First-principles data

[r²SCAN] Li3SrFeN3 (R-3): nearest neighbours (Fe–N) = 1.76 Å, nearest neighbours (Li–N) = 2.05 Å, nearest neighbours (Sr–N) = 2.63 Å
[r²SCAN] intermetallic VWMn2 (P4/mmm): nearest neighbours (V–Mn) = 2.56 Å, nearest neighbours (W–Mn) = 2.63 Å
[r²SCAN] SrB2S4 (I4/m): nearest neighbours (B–S) = 1.93 Å, nearest neighbours (Sr–S) = 3.02 Å
[r²SCAN+U] ZnCrAsO6 (P42nm): nearest neighbours (As–O) = 1.79 Å, nearest neighbours (Cr–O) = 1.83 Å, nearest neighbours (Zn–O) = 1.98 Å
[r²SCAN] YIr6Ge4 (yttrium iridium germanide) (P-6m2): nearest neighbours (Ir–Ge) = 2.44 Å, nearest neighbours (Y–Ge) = 3.09 Å
[r²SCAN] HfTaNiP (hafnium tantalum nickel phosphide) (P21/m): nearest neighbours (Ni–P) = 2.23 Å, nearest neighbours (Ta–P) = 2.58 Å, nearest neighbours (Hf–Ni) = 2.65 Å
[r²SCAN] Ag2GeF7 (C2/c): nearest neighbours (Ge–F) = 1.79 Å, nearest neighbours (Ag–F) = 2.07 Å
[r²SCAN] intermetallic Mg6Rh2Pd (P-3m1): nearest neighbours (Mg–Pd) = 2.55 Å, nearest neighbours (Mg–Rh) = 2.66 Å
[r²SCAN+rVV10] BaScAu2Sb2 (barium scandium gold antimonide) (P-3m1): nearest neighbours (Au–Sb) = 2.73 Å, nearest neighbours (Sc–Au) = 2.99 Å, nearest neighbours (Ba–Sb) = 3.49 Å
[r²SCAN+U] RbCuInF6 (rubidium copper indium fluoride) (Imma): nearest neighbours (Cu–F) = 1.87 Å, nearest neighbours (In–F) = 2.06 Å, nearest neighbours (Rb–F) = 2.89 Å
[r²SCAN] intermetallic V9Ga2Sn (Pmmm): nearest neighbours (V–V) = 2.33 Å, nearest neighbours (V–Ga) = 2.63 Å, nearest neighbours (V–Sn) = 2.74 Å
[r²SCAN+U] mottramite (PbCuVO4(OH)): nearest neighbours (O–H) = 0.98 Å, nearest neighbours (V–O) = 1.68 Å, nearest neighbours (Cu–O) = 1.94 Å, nearest neighbours (Pb–O) = 2.47 Å
[r²SCAN] YRhPd4 (Cmmm): nearest neighbours (Rh–Pd) = 2.60 Å, nearest neighbours (Y–Pd) = 3.01 Å
[r²SCAN] HfCrGe (hafnium chromium germanide) (Pnma): nearest neighbours (Cr–Ge) = 2.55 Å, nearest neighbours (Hf–Ge) = 2.73 Å
[r²SCAN] intermetallic La3AuGa2 (P4/mmm): nearest neighbours (La–Ga) = 3.25 Å, nearest neighbours (La–Au) = 3.27 Å
[r²SCAN] intermetallic CaNi5In7 (Imm2): nearest neighbours (Ni–In) = 2.60 Å, nearest neighbours (Ca–In) = 2.98 Å